1. interstitial H atom in the subsurface layers of the Si/Ti-terminated Ti5Si3(0001) slab, 2.1 H atoms/nm², most stable site 2.15 to 4.3 Å deep: rev-vdW-DF2 vibrational wavenumber of H in the frozen host (lowest of its three modes) 667 cm-1, vibrational wavenumber of H in the frozen host (intermediate mode of three) 675 cm-1, highest of the three vibrational frequencies of H (host atoms fixed) 695 cm-1
2. H/Ni(111) (ferromagnetic), the most weakly bound atom of an adsorbed layer of 14.7 H atoms/nm² (7 per cell), with the others left on the surface, most stable site: rev-vdW-DF2 vibrational wavenumber of H in the frozen host (lowest of its three modes) 917 cm-1, vibrational wavenumber of H in the frozen host (intermediate mode of three) 1032 cm-1, highest of the three vibrational frequencies of H (host atoms fixed) 1195 cm-1